According to DFT-r2SCAN, ScTiN2 (scandium titanium nitride) [R-3m, rhombohedral] has a density of 4.85 g/cm³, an energy above competing phases of -2 meV/atom and a states at Fermi level of 0.33 per eV per atom.